First-principles data

* titanium monosilicide (Pnma), point defect $\mathrm{S_{i}}$, most stable position, S coordination: 4 Ti + 4 Si, S precursor: H$_{2}$S, by-product: H$_{2}$: r2SCAN (remark: not checked against measurements) solution energy (without zero-point energy) 3.25 eV, solution energy (with zero-point energy) 3.18 eV
* zinc-blende gallium(III) arsenide, $\mathrm{H_{i}}$–$\mathrm{Sn_{Ga}}$, charge +1, spin 1/2, about C3v symmetry, nucleus: Ga with 4 As at 2.44 to 2.48 Å and 1 H at 2.74 Å, 4.1 Å from the atom with the most spin, mean of 3 alike: PBEsol on HSE06 geometries (remark: this charge is never the stable one) net spin on the atom (in its Voronoi cell) 0.010 electrons